- FeMnNiPt [Cmmm], at 1.5 GPa: DFT (LDA) lattice constant a 7.141 Å, lattice constant b 10.04 Å, lattice constant c 2.563 Å, density 13.17 g/cm³, mean distance to the nearest neighbour 2.353 Å, shortest distance from Mn to its first shell of neighbours 2.103 Å
- ZrSi3O8 [R3m]: vdW-DF-C09 mean electron mass 0.73 electron masses
- Al₃NP₂ [P3m1]: DFT (r2SCAN) (remark: without LO-TO splitting) top optical phonon 691 cm⁻¹
- Y2ZrO5 [Pnma], +2% uniaxial strain along [001]: DFT-PBEsol calculated band gap 3.89 eV
- GeSiO4 [Imm2], at 5 GPa: HSE06@PBE calculated smallest direct gap 6.269 eV
- GeSi5N8 [Pm], +2% biaxial strain in the (001) plane, other dimensions held: DFT-PBEsol energy relative to the unstrained cell 14.16 meV/atom, mean in-plane stress, positive in tension 10.26 GPa
- NiZnVO4 [Cmcm]: PBE+U energy of formation -1.75 eV per atom
- As₅Ga₆P [P3m1]: DFT (r2SCAN) calculated band gap 0.78 eV